cubic zirconia(110)/orthorhombic Gd3NbO7(100) junction / r²SCAN+rVV10 / interfacial work of separation: 2.07 J/m² / shortest film–substrate distance: 1.96 Å / potential step due to the interface dipole: 1.17 eV
cubic trimolybdenum silicide (110)/cubic zinc selenide (110) junction / r²SCAN+rVV10 (remark: this method failed a lab check: work of separation) / interfacial work of separation: 2.23 J/m²
tetragonal germanium dioxide (100) with a tetragonal strontium disulfide (112) overlayer / r²SCAN+rVV10 with HSE06 band edges / valence band step from GeO2 to SrS2: 3.52 eV / conduction band step from GeO2 to SrS2: 2.14 eV
Pnma TiSi(001) on P63/mmc Zr2N2S(10-10) / r²SCAN+rVV10 / shortest film–substrate distance: 1.86 Å / potential step due to the interface dipole: -0.31 eV